Computed values

## In5GaP5As (space group P3m1, trigonal), neutral vacant Ga site (Va_Ga), vs. pure elements, 48 atoms/cell
MACE-MPA-0 (machine-learned potential) results
formation energy: 2.8 eV

## SnZnSeTe (space group Cm, monoclinic), neutral vacant Te site (Va_Te), vs. pure elements, 36 atoms/cell
r2SCAN+SOC results
remark: doubtful: it includes the strain energy of another functional's geometry
formation energy: 1.3 eV

## D019 Mg3Y (space group P63/mmc), neutral H interstitial, 24-atom cell, Y-rich
HSE06 results
remark: doubtful: it includes the strain energy of another functional's geometry
formation energy: -0.5 eV

## Pb3Zr2TiO9 (space group P3m1, trigonal), neutral vacant Zr site (Va_Zr) (site 2 of 2), vs. pure elements, 30 atoms/cell
r2SCAN results
formation energy: 15.9 eV

## RbKAlF5 (space group Pmmm), neutral K vacancy, 32-atom cell, from the pure elements
LDA results
remark: doubtful: it includes the strain energy of another functional's geometry
formation energy: 7.3 eV

## La2Rh2Au (space group Cmmm, orthorhombic), neutral vacant La site (Va_La), vs. pure elements, 25 atoms/cell
HSE06 results
remark: doubtful: it includes the strain energy of another functional's geometry
formation energy: 4.0 eV

## Sr2Ag4SnGe3 (space group P-4m2, tetragonal), neutral vacant Ag site (Va_Ag) (site 2 of 3), vs. pure elements, 30 atoms/cell
r2SCAN results
formation energy: 1.3 eV

## Ba2AgIn7 (space group P-4m2, tetragonal), neutral vacant In site (Va_In) (site 1 of 5), vs. pure elements, 30 atoms/cell
r2SCAN results
formation energy: 1.0 eV

## AgAlSe2 (space group P-4m2, tetragonal), neutral Ag on the Se site (Ag_Se), vs. pure elements, 32 atoms/cell
SCAN+rVV10 results
remark: doubtful: it includes the strain energy of another functional's geometry
formation energy: 3.5 eV

## KHBr2 (space group P6_3/mmc, hexagonal), neutral vacant H site (Va_H), vs. pure elements, 32 atoms/cell
PET-OMat-S+D3(BJ) (machine-learned potential) results
formation energy: 1.0 eV

## Pb7Se3Te4 (space group Cm, monoclinic), neutral H interstitial defect (H_i), vs. pure elements, 42 atoms/cell
LAK results
remark: doubtful: it includes the strain energy of another functional's geometry
formation energy: 2.0 eV

## Y3PdZn3Ge2 (space group P31m, trigonal), neutral vacant Y site (Va_Y), vs. pure elements, 54 atoms/cell
r2SCAN results
formation energy: 3.7 eV

## TaNbO5 (space group Pm, monoclinic), neutral Li interstitial defect (Li_i), vs. pure elements, 28 atoms/cell
revTPSS results
remark: doubtful: it includes the strain energy of another functional's geometry
formation energy: -1.7 eV

## Ti4SiN2 (space group Cmcm), neutral N interstitial, 42-atom cell, from the pure elements
MACE-MPA-0 (machine-learned potential) results
formation energy: -1.1 eV

## Au4In (space group C2/m), neutral Kr interstitial, 30-atom cell, In-rich
mBEEF results
remark: doubtful: it includes the strain energy of another functional's geometry
formation energy: 4.8 eV

## WMo3Se7Te (space group Pm, monoclinic), neutral Se on the Mo site (Se_Mo) (next to 4 Se and 2 Te), vs. pure elements, 24 atoms/cell
rev-vdW-DF2 results
remark: doubtful: it includes the strain energy of another functional's geometry
formation energy: 4.3 eV

## Sc5ZrIn4 (space group P4/mmm), neutral In-on-Zr antisite, 40-atom cell, from the pure elements
r2SCAN+D3(BJ) results
formation energy: -0.8 eV

## Sr3TaTi2O9 (space group P-3m1, trigonal), neutral vacant O site (Va_O) (next to 2 Ti), vs. pure elements, 30 atoms/cell
SOGGA results
remark: doubtful: it includes the strain energy of another functional's geometry
formation energy: 6.3 eV

## Y6PAs5 (space group C2/m, monoclinic), neutral vacant As site (Va_As) (site 1 of 3), vs. pure elements, 36 atoms/cell
r2SCAN+D3(BJ)-ATM results
formation energy: 3.8 eV

## Hf4IrZn3 (space group Pmmm, orthorhombic), neutral vacant Hf site (Va_Hf) (next to 6 Hf, 4 Ir and 4 Zn), vs. pure elements, 32 atoms/cell
HSE06 results
remark: doubtful: it includes the strain energy of another functional's geometry
formation energy: 1.2 eV

## CrPd14Te (space group P4/mmm, tetragonal), neutral vacant Pd site (Va_Pd) (site 3 of 5), vs. pure elements, 32 atoms/cell
r2SCAN+rVV10 results
formation energy: 1.7 eV

## Ge7SSe2Te4 (space group Cm, monoclinic), neutral Ge on the Se site (Ge_Se) (3-fold site), vs. pure elements, 42 atoms/cell
r2SCAN results
formation energy: 1.6 eV

## InAlNSb (space group P3m1, trigonal), neutral vacant In site (Va_In), vs. pure elements, 36 atoms/cell
PBEsol results
formation energy: 0.9 eV

## ScNi4Cu (space group F-43m), neutral Ni vacancy, 24-atom cell, from the pure elements
r2SCAN+rVV10 results
remark: doubtful: it includes the strain energy of another functional's geometry
formation energy: 1.4 eV

## KNaZn3O4 (space group Cm, monoclinic), neutral vacant O site (Va_O) (next to 1 Na and 3 Zn), vs. pure elements, 27 atoms/cell
PBEsol results
formation energy: 3.8 eV

## Y3NiGa3Si2 (space group P31m, trigonal), neutral vacant Si site (Va_Si), vs. pure elements, 27 atoms/cell
PBEsol results
formation energy: 1.4 eV

## In8P5Sb3 (space group Cm, monoclinic), neutral vacant In site (Va_In) (site 2 of 8), vs. pure elements, 32 atoms/cell
WC results
remark: doubtful: it includes the strain energy of another functional's geometry
formation energy: 1.6 eV

## Fr2AgInCl6 (space group Fm-3m, cubic), neutral vacant In site (Va_In), vs. pure elements, 40 atoms/cell
N12 results
formation energy: 4.8 eV

## Ca6Au5Cu (space group Cmmm, orthorhombic), neutral interstitial Cu (Cu_i), vs. pure elements, 36 atoms/cell
HSE06 results
remark: doubtful: it includes the strain energy of another functional's geometry
formation energy: 1.2 eV

## La5InAl4 (space group P4/mmm, tetragonal), neutral vacant La site (Va_La) (site 3 of 3), vs. pure elements, 40 atoms/cell
r2SCAN results
formation energy: 2.0 eV

## HfZrSe3Te (space group P-3m1, trigonal), neutral vacant Hf site (Va_Hf), vs. pure elements, 36 atoms/cell
rVV10 results
formation energy: 6.5 eV

## Ag12CuIn3 (space group P4/mmm, tetragonal), neutral O interstitial defect (O_i), vs. pure elements, 32 atoms/cell
PBEsol results
formation energy: -0.1 eV